Simulation summary

Crystal & Case & Theory & Remark & ΔE_overall per atom removed [eV] \\
\hline
β-ZrF4(100) with one ZrF4 adunit & reaction Zr* + 4 F* + 2 SiCl4(g) → ZrF2Cl2(g) + 2 SiFCl3(g) at the added Zr atom (originally bonded to 6 F), surface area of 1.54 nm² per cell & rev-vdW-DF2//r2SCAN+rVV10 & r2SCAN+rVV10 missed its lab check on which materials etch & 0.84 \\
fluorinated α-Al2O3(0001), with 15.3 F per nm² & reaction Al* + 3 F* + 3 H2(g) → Al vacancy + AlH3(g) + 3 HF(g) at a top Al atom (originally bonded to 3 O and 3 F), 1.37 nm² cell & HSE06-D3(BJ)//r2SCAN+rVV10 & r2SCAN+rVV10 missed its lab check on which materials etch & 9.42 \\
α-AlF3(01-12) at its fivefold site & reaction Al* + 3 F* + 3 C2H6(g) → Al vacancy + Al(C2H5)3(g) + 3 HF(g) at a top Al atom (originally bonded to 5 F), 1.92 nm² cell & HSE06-D3(BJ)//r2SCAN+rVV10 & r2SCAN+rVV10 missed its lab check on which materials etch & 11.10 \\
am-HfO2 with 6.7 F per nm² of surface & reaction Hf* + 4 F* + HCl(g) → Hf vacancy + HfF3Cl(g) + HF(g) at a top Hf atom (originally bonded to 5 F and 1 O), surface area of 1.19 nm² per cell & r2SCAN+rVV10 & this method missed its lab check on which materials etch; one patch of a glass that a learned potential made; the surface is metastable, as it has a lower form & 4.49 \\